Calculated properties

amorphous InGaZnO4 of low density (5.53 g/cm³), In atom (neighbours O at 2.07, 2.11, 2.15, 2.15 and 2.29 Å; H at 2.01 Å; nearest metal Ga at 3.00 Å; 2.01 Å from the defect) at an O vacancy holding one H (charge 0; as H on metal; the missing O was bonded to 2 In, 1 Ga and 1 Zn; nearest metals Zn at 1.6 Å, In at 2.1 Å, In at 2.7 Å, Ga at 3.2 Å and Zn at 3.5 Å) by LAK on r2SCAN geometries (remark: not checked against measurements; a learned potential made the glass; the isotropic part lacks core polarization; this form is never the stable one in HSE06) => A_iso(¹¹⁵In) 275 MHz, principal value of A(¹¹⁵In) with the smallest magnitude 253 MHz, ¹¹⁵In HFCC (intermediate-magnitude principal component) 255 MHz, ¹¹⁵In A-tensor principal value (largest by absolute value) 316 MHz